Computed values

Task: estimate the PBEsol+DMFT result for orthorhombic Cr2CN (space group Ama2, orthorhombic).
Answer: largest persistent d-electron local moment in the paramagnet 0.224 Bohr magnetons, max. instantaneous d moment 1.882 Bohr magnetons and mass enhancement factor 1.352